## TbVO4 (I41/amd)
DFT-PBE results
net magnetization: 1.0 Bohr magnetons per atom

## VWSi4 (Cmmm), (010) surface, 3.9 Å film
r²SCAN+rVV10 results
remark: doubtful: it includes the strain energy of another functional's geometry
surface energy σ: 2.7 J/m2

## (001) pyrite-type PtP2 surface (Pa-3), 11.4-Å-thick slab
DFT-PBEsol results
valence band maximum below the vacuum level: 5.4 eV

## YIn2N3 (P-3m1)
DFT-PBEsol results
computed width of the largest electronic gap close to EF: 0.970 eV
computed energy of the lowest unoccupied state relative to the highest occupied state: 0.970 eV

## Pt2Al3 (P-3m1), Sn substituting for Al (11-fold site), under -0.8% of biaxial strain in the (0001) plane, 1 in 27
vdW-DF-cx results
remark: doubtful: it includes the strain energy of another functional's geometry
substitution energy: 1.4 eV

## (0001) BaPb3 surface (R-3m), 14.3-Å-thick slab
DFT-PBEsol results
mean nearest-neighbour distance: 3.365 Å
slab thickness between the outermost nuclei: 11.24 Å
minimum interatomic distance: 3.211 Å

## TiPtSiGe (Pmn21)
DFT (r2SCAN) results
remark: doubtful: it includes the strain energy of another functional's geometry
ΔEf: -0.6 eV atom⁻¹

## (11-20) ordered Sc0.5Ga0.5N surface (P3m1), 6.7-Å-thick slab
DFT-PBEsol results
computed bandgap energy: 2.0 eV

## TiCu (P-6m2)
EAM (force field) results
remark: doubtful: it relaxed to a cell whose proportions differ from the given one's by over 8%
bulk modulus B: 97 GPa

## chalcopyrite ZnSiAs2, neutral Si vacancy defect, biaxially strained by -1% in the (001) plane (ordered-cell indices), supercell of 32 atoms, chemical potentials of the pure elements
DFT-PBE results
remark: doubtful: it includes the strain energy of another functional's geometry
formation enthalpy: 2.6 eV

## InTaO2S2 (Cmmm), (100) surface, 6.8 Å film
DFT-PBE results
computed smallest direct gap: 0.804 eV

## lautite (CuAsS) (Pnma), neutral S-on-Cu antisite, 24-atom cell, from the pure elements
DFT (LDA) results
remark: doubtful: it includes the strain energy of another functional's geometry
formation enthalpy: 1.7 eV